Within r²SCAN, YGa6 (P4/nbm) is found to have an elongation ratio of the Wulff shape of 1.26, a flatness of the equilibrium crystal habit of 1, a ⟨γ⟩_Wulff of 0.83 J/m^2, a ΔE_f (5 nm particle) of -0.221 eV atom⁻¹ and a particle sphericity from the Wulff construction of 0.94.
Within r²SCAN, Zn2AlO2N (Pca21) is found to have an atomic volume of 11.3 A^3/atom.
Rb2(N3)Br (P4/mbm) (gap: HSE06) was studied in the Bethe-Salpeter equation (on r2SCAN's bands), where its lowest singlet exciton binding energy from the Bethe–Salpeter equation equals 2.966 eV, its splitting between the lowest singlet and the lowest bright exciton equals 2445 meV, its E(first non-dark singlet) − E(S_1) equals 2445 meV and its E(S_1) − E(T_1) equals 1084.5 meV.
Within r2SCAN+U, In7V8SbO28 (C2) (remark: the magnetic order is undecided) is found to have a net spin moment of 0.00 μB/atom.
La3CoGe3 (C2/m) was studied in PBEsol, where its atomic volume equals 23.0 A^3/atom.
Within r2SCAN+rVV10, Hf2Zr2O (P-3m1) is found to have a ρ_calc of 9.93 g/cm³, a ΔE vs. competing phases of 169 meV atom⁻¹, a crystal binding energy relative to isolated atoms of 6.71 eV atom⁻¹ and a N(E_F) of 0.62 per eV per atom.
Within r²SCAN, the Mg3NiRh2 (151) surface (Cmmm) (spin-paired calculation) is found to have a WF of 3.90 eV.
Within a search for surface states (r2SCAN), BeGeP2 (I-42d) (remark: may differ on a face or cut of like energy) is found to have a calculated in-gap extent of unoccupied surface states below the bulk CBM of 0.44 eV, a calculated in-gap extent of occupied surface states above the bulk VBM of 0.00 eV and a calculated total extent of surface states into the band gap of 0.44 eV.
Within r²SCAN, Sr3Ni2O6 (I4/mmm) is found to have a shear elastic modulus of 66 GPa and a Young's modulus of 168 GPa.
MgHg2Cd2Te5 (C2) was studied in r²SCAN, where its K_0 equals 39 GPa.
Within the filling of voids (r2SCAN), monoclinic AlNbO4 (element: H) is found to have a hydrogen atoms accommodated per host formula unit of 1.
Ca47TiSn16O16 (I4/mmm) was studied in r²SCAN, where its atomic volume equals 22.2 A^3/atom.
Within RPBE, Co2PdS4 (Fd-3m) (remark: −0.28 eV on another face) is found to have a RPBE adsorption energy of H of 0.04 eV.
MnReF6 (R-3) was studied in r2SCAN+rVV10, where its net spin moment equals 0.25 μB/atom.
Within r2SCAN+rVV10, K4SiO4 (P2_1/c) is found to have a net spin moment of 0.00 μB/atom.
Cu3PO4 (P-3m1) was studied in r²SCAN, where its optical dielectric constant calculated with r2SCAN equals 4.52.
Within HSE06 with spin-orbit coupling where it matters, averaged at 300 K, over all directions, AgCd2InSe4 (I-42m) is found to have an average effective mass of holes with the HSE06 hybrid functional of 0.71 mₑ.
the BaTa2O6 (10-11) surface (P-31m) was studied in r²SCAN, where its r2SCAN molecular adsorption energy of H2 equals -0.11 eV.
Within r²SCAN, pyrochlore Bi2Ru2O7 (spin-paired calculation) is found to have a ρ_calc of 8.94 g/cm³, a crystal binding energy relative to isolated atoms of 4.58 eV atom⁻¹ and a N(E_F) of 0.164 per eV per atom.
Within r²SCAN, the (010) surface of Cd2SnSiN4 (Pmn21) (remark: on (010), with the saddle 0.65 eV below the gas) is found to have a r2SCAN E_act for surface dissociation of H2O (gas-phase initial state) of 0.00 eV.
Within the study of doping limits (r2SCAN, against HSE06's band edges), In5SnSb3Te (P1) is found to have an n-type doping limit (E_CBM − E_F) of -0.33 eV and a lowest Fermi level attainable by p-type doping, referenced to the VBM of 0.27 eV.
Within HSE06, Sr3Te4 (C2/m) is found to have a calculated smallest direct gap of 1.05 eV and a bandgap calculated with spin–orbit coupling (SOC) of 0.58 eV.
Bi3InSe6 (R3m) was studied in HSE06+D3, where its calculated smallest direct gap equals 0.77 eV, its ρ_calc equals 7.63 g/cm³ and its ΔE vs. competing phases equals 2 meV atom⁻¹.
Within r²SCAN, the (001) surface of Hf3B4 (Immm) is found to have a WF of 3.86 eV.